Cl bound to the N vacancy in hexagonal VN (P6̄m2) (Cl coordinated by 6 V and 8 N) was studied in r2SCAN+rVV10 on rescaled r2SCAN geometries (remark: not checked against measurements; the lowest interstitial has a host atom off its site, which may take a high barrier to reach; in the undisturbed crystal it would dissolve less, bind to vacancies much more strongly and perhaps move faster; the small cell strains the interstitial, raising its energy), where its interstitial Cl–vacancy binding energy without zero-point correction (positive = attractive) equals 8.44 eV and its vacancy trap binding energy for the chlorine interstitial (attraction positive, r2SCAN ZPVE included) equals 8.44 eV.